{"compound": "hydroxylated wurtzite ZnO(0001) (5.6 bridging OH/nm²)", "system": "C atom (in C4H10Al; bonded to 3 H and C; 4.0 Å above the adsorbate-free surface's top heavy atom) of reacted AlEt3 (split into C4H10Al (on O) and C2H5 (on Zn)), adsorbate coverage of 0.92 per nm²", "method": "PBEsol ΔSCF on r2SCAN+rVV10 geometries", "remark": "not checked against measurements; the slab has an unscreened polarization field; other products may be lower", "ΔEB(C 1s) relative to C bound to 3 H and C in the free Al(C2H5)3 molecule [eV]": -2.34}
{"compound": "vitreous GeSe", "system": "reaction Ge-Ge + CH3OH → Ge-OCH3 + H-Ge of one molecule with one Ge-Ge bond, 2.52 Å bond (chosen for low TS and low product), Ge attacked with 3 Se and 1 Ge neighbours, leaving Ge with 2 Se and 2 Ge neighbours at 96°, 102° and 140° to the bond", "method": "transition-state theory on r2SCAN+rVV10", "remark": "not checked against measurements; a learned potential made the glass; other bonds change too; a higher saddle may lie on the way; no tunnelling or back reaction", "decadic logarithm of the kinetic prefactor in s⁻¹ with the zero-point vibrational term at 900 °C": 13.5}
{"compound": "a-Ga-Zn-O (cation ratio Ga:Zn = 1:5)", "system": "O atom (neighbours Zn at 1.93 Å (which has 4 O), Zn at 1.96 Å (3 O), Zn at 2.03 Å (4 O), Zn at 2.05 Å (4 O); 3.23 Å from the defect) at an O vacancy holding one H (charge 0; as H on metal; the missing O was bonded to 4 Zn; nearest metals Zn at 1.9 Å, Zn at 1.9 Å, Zn at 2.2 Å, Zn at 2.7 Å and Zn at 2.9 Å)", "method": "LAK on r2SCAN geometries", "remark": "a learned potential made the glass; it may ionize in a larger cell; this form is never the stable one in HSE06", "Ns↑ − Ns↓ in the atom's PAW sphere [electrons]": 0.005, "atomic p spin population (PAW sphere) [electrons]": 0.043}
{"compound": "bare Ti(0001)", "system": "ordered monolayer of the phosphonic acid C10H6F17O3P (R-PO(OH)2 → RPO3H* + ½ H2, R = 1H,1H,2H,2H-perfluorodecyl)", "method": "r2SCAN+rVV10 on rev-vdW-DF2 geometries", "remark": "not checked against measurements; r2SCAN+rVV10's magnetism here may be an artefact; a small difference, which magnifies errors; at one density or more, a packing that reacted further is lower, so the layer may not last; at one density or more, without spin, though the layer may be magnetic", "reaction energy ΔEr per molecule inserted into the monolayer (from 2.25 to 2.69 molecules/nm², negative if downhill) [eV]": -5.2}
{"compound": "a-Ga-Zn-O (cation ratio Ga:Zn = 5:1)", "system": "O atom (bonded to 3 Ga; 3.21 Å from the defect) at interstitial H (charge -1; as a hydroxyl; nearest metals Ga at 2.4 Å, Ga at 2.5 Å, Zn at 2.8 Å, Ga at 2.9 Å and Ga at 3.0 Å)", "method": "DFT (r2SCAN)", "remark": "not checked against measurements; a learned potential made the glass; metals trap two of the electrons; includes a lasting rearrangement of the glass; without the cell's charged background, about 0.2 eV higher per unit of positive charge; with the core hole its sign may differ", "initial-state O 1s binding energy relative to the average for oxygen in the defect-free film [eV]": 0.60, "change in the atom's initial-state O 1s binding energy on introducing the defect [eV]": -0.17}
{"compound": "anatase titanium dioxide", "system": "zinc-on-titanium substitution, total magnetic moment 1 μB for q = -1 and 0 μB for q = -2", "method": "HISS", "remark": "one charge is never the lowest (negative U); such barriers missed their lab check, and real ones can be far lower", "Eb,n (classical, CC diagram, q = -1 before capture) [eV]": 0.21, "Eb (Marcus), electron capture, q = -1 [eV]": 0.19}
{"compound": "cubic BN (F-43m) with S at 6.25% of the N positions and a dopant density of 5.3 × 10²¹ /cm³", "system": "periodically repeated neutral dopants, lattice constants fixed at the undoped r2SCAN values, no SOC", "method": "DFT (r2SCAN)", "remark": "the same calculation in HSE06 missed its lab check", "calculated change in the gap between the host-like VBM and CBM on doping [eV]": -0.469}
{"compound": "bare Pt(111)", "system": "reaction Et* + H* → C2H6 (ligand's removal by adsorbed hydrogen; following C2H6 → Et* + H*), 1.07 nm² cell", "method": "RPBE//r2SCAN+rVV10", "remark": "not checked against measurements; its electronic state is in doubt", "energy barrier [eV]": 0.77, "Ea,rev (from adsorbed products) [eV]": 0.89}
{"compound": "isolated Na adatom on the clean p(2×2) buckled-dimer Si(100) surface", "method": "r2SCAN+rVV10", "shortest distance to an Si atom at the transition state of the lowest-barrier hop [Å]": 2.92, "adatom z coordinate at the saddle point of the easiest hop, with the clean surface's topmost atom at z = 0 [Å]": 1.09, "Bader charge in the transition state (TS) of the easiest hop [e]": 0.87, "abs(ms) of the adatom from Hirshfeld partitioning, saddle point of the lowest-barrier hop [μ_B]": 0.01}
{"compound": "gaseous PCl2(NHtBu)", "system": "name: (tert-butylamino)dichlorophosphine", "method": "G0W0@ωB97X-D3(BJ)//ωB97X-D3(BJ)", "negative of the energy of occupied level 13 relative to vacuum, counted from the highest, degenerate levels grouped [eV]": 15.2, "negative of the energy of occupied level 14 relative to vacuum, counted from the highest, degenerate levels grouped [eV]": 16.0, "negative of the energy of occupied level 15 relative to vacuum, counted from the highest, degenerate levels grouped [eV]": 16.8, "negative of the energy of occupied level 16 relative to vacuum, counted from the highest, degenerate levels grouped [eV]": 18.8, "negative of the energy of occupied level 17 relative to vacuum, counted from the highest, degenerate levels grouped [eV]": 19.9}
{"compound": "dissociation of CO from adsorbed Ir(acac)(CO)₂, leaving Ir(acac)(CO)* and CO*, on Ir(111) with 23.0 B per nm² precovered", "system": "1.61 nm² cell, acac: acetylacetonate", "method": "harmonic transition-state theory on RPBE//rev-vdW-DF2", "remark": "the layer has a lower arrangement that the search missed; the barrier may be far too high, as the path may not begin at the reactant's lowest pose; the surface itself rearranges; the search may have missed a lower arrangement of the layer; may be too fast, as any rise to the separated fragments isn't counted", "200 °C forward rate constant, log10(k/s⁻¹)": 11.5, "300 °C forward rate constant, log10(k/s⁻¹)": 12.0, "400 °C forward rate constant, log10(k/s⁻¹)": 12.4, "log10 of the reactive uptake coefficient per gas-surface collision at T = 300 °C": -3.6}
{"compound": "hafnium silicate", "space_group": "I4₁/amd", "system": "vanadium-on-hafnium substitution, charge -1, spin 1, about Cs symmetry, nucleus: O with 1 Si at 1.62 Å, 1 V at 2.10 Å and 1 Hf at 2.22 Å, 2.1 Å from the atom with the most spin, mean of 2 alike", "method": "hybrid DFT (HSE06)", "¹⁷O hyperfine coupling (Axx + Ayy + Azz)/3 [MHz]": 3.35, "electron–nuclear dipolar coupling constant T for ¹⁷O (A∥ = A_iso + 2T) [MHz]": -0.93, "Voronoi atomic spin population ρ [electrons]": 0.010, "Ns↑ − Ns↓ in the atom's PAW sphere [electrons]": -0.001, "PAW-sphere p spin population of the atom [electrons]": -0.003}
{"compound": "Ge(111) surface with each topmost Ge atom bonded to one H atom", "system": "etch step (*Ge)GeH2(OH) → *GeH + GeH(OH)(g) (GeH(OH) leaving), 1.25 nm² surface cell", "method": "HSE06-D3(BJ)//r2SCAN+rVV10 with a CCSD(T) cluster correction", "remark": "r2SCAN+rVV10 missed its lab check on barriers", "activation energy Ea [eV]": 1.81, "effective barrier (largest energy rise from an earlier to a later state along the pathway, including desorption) [eV]": 1.81}
{"compound": "β-ZrF₄ (-111) facet", "system": "ligand transfer F* + Zn(C2H5)2 → C2H5* + ZnF(C2H5), which hands C2H5 to a top Zr atom (originally bonded to 6 F), 1.80 nm² surface cell", "method": "RPBE//r2SCAN+rVV10", "remark": "r2SCAN+rVV10 missed its lab check on barriers; a lower path may exist", "barrier height measured from the adsorbed state [eV]": 0.83, "transition-state energy relative to the separated reactants [eV]": 1.25, "reverse activation barrier relative to the adsorbed products [eV]": 0.10}
{"compound": "adsorbate-free amorphous Al₂O₃", "system": "reaction AlCl3* + PMe3(g) → AlCl3(PMe3)* at a top Al atom (originally bonded to 3 O), 1.11 nm² surface cell", "method": "HSE06-D3(BJ)//r2SCAN+rVV10", "remark": "not checked against measurements; a state may be metastable; one patch of a glass that a learned potential made", "reaction energy of the ligand's uptake [eV]": -1.02}
{"compound": "gaseous SH(OEt)", "system": "name: ethoxohydridosulfur", "method": "binary-encounter-Bethe (BEB) theory on G0W0 levels//ωB97X-D3(BJ)", "remark": "not checked against measurements", "total EI cross section (70 eV) [Å²]": 11.5, "total EI cross section (100 eV) [Å²]": 11.2, "total EI cross section (200 eV) [Å²]": 8.91, "total EI cross section (500 eV) [Å²]": 5.23, "total EI cross section (1000 eV) [Å²]": 3.17}
{"compound": "a single Ga adatom on bare AlN(10-10)", "method": "r2SCAN+rVV10", "remark": "this method missed its lab check on barriers", "adatom migration barrier for hopping in the most favorable direction [eV]": 0.203}
{"compound": "Au interstitial in a-WN", "system": "atom relaxed after insertion at the largest voids, unweighted mean over sites", "method": "DFT (r2SCAN)", "remark": "this method missed its lab check; a learned potential made the glass; an estimate, as the glass settled further at some sites; some hops end in hardly any well; single hops understate the barrier to diffusion", "saddle-point energy of the lowest-barrier hop relative to bulk Au [eV]": 2.96}
{"compound": "rutile GeO2", "space_group": "P42/mnm", "system": "F on O's site next to N on O's site, charge 0, C2v symmetry, local vibrational mode: the 2nd highest of 2", "method": "DFT (r2SCAN)", "remark": "its lab check passed, but had no case like this; may lie within the host's longitudinal optical band", "harmonic wavenumber shift Δν for ¹⁵N-for-¹⁴N substitution at the defect's nitrogen atom [cm⁻¹]": -23.4}
{"compound": "second transition state in the aqueous cleavage of the Ge-O bond of Ge(OH)F2-OSiH3 (a cluster model of SiGe's oxide) by HF", "system": "3 further explicit waters, etchant at 1 mol/L, associative path; at this point: Ge-O forms and H transfer", "method": "ωB97M-V/SMD//B3LYP-D4", "Wiberg bond index of the Ge–O bond to the leaving group": 0.70, "IAO partial charge of the central Ge [e]": 1.85, "partial charge on the leaving oxygen from intrinsic atomic orbital analysis [e]": -0.99, "Ge-O Wiberg bond order (forming bond)": 0.06}
{"compound": "adsorbed HCOOH splitting into adsorbed HCO and OH on Ru(10-15) predosed with 1.8 PhEt per nm²", "system": "1.69 nm² cell, PhEt: ethylbenzene", "method": "optB88-vdW//rev-vdW-DF2", "remark": "the same calculation in rev-vdW-DF2 missed its lab check on clean surfaces' barriers; the clean surface's cell may differ in width", "TS energy shift, covered minus clean surface, gas-referenced [eV]": -0.14}
{"compound": "cubic yttrium oxide", "space_group": "Ia-3", "system": "tin-on-yttrium substitution, Y site in a shell of 6 O, mean radius 2.28 Å, charge states -1 and -2 with net moments of 0 μB and 1 μB respectively", "method": "DD-r2SCAN", "remark": "one charge is never the lowest (negative U)", "mass-weighted lattice relaxation ΔQ between the -1 and -2 charge states [amu^½ Å]": 5.87, "largest shift in atomic position between the relaxed -1 and -2 charge states [Å]": 0.42}
{"compound": "2H-MoTe₂ (P63/mmc) with a substitutional Sn_Mo density of 5.4×10²⁰ cm⁻³ (4.17% of the Mo sublattice)", "system": "layered bulk, periodic dopants (q = 0), undoped r2SCAN+rVV10 cell, w/o SOC", "method": "r2SCAN on r2SCAN+rVV10 geometries", "remark": "not checked against measurements", "shift on doping of the fourth-lowest level into which the conduction band edge splits (majority spin) [eV]": 0.271, "spectral weight of the fourth-lowest level into which the conduction band edge splits (majority spin) [%]": 18}
{"compound": "silver-doped ZrO₂, antipolar orthorhombic phase (Pbca), 6.25% of cation sites doped, 4.69% of oxygen sites vacant as compensation", "system": "no applied stress, one SQS realization with cell contents Zr₃₀Ag₂O₆₁", "method": "r2SCAN+rVV10", "mean qB(Ag) [e]": 0.64, "mean qB(Zr) [e]": 2.68, "mean qB(O) [e]": -1.34}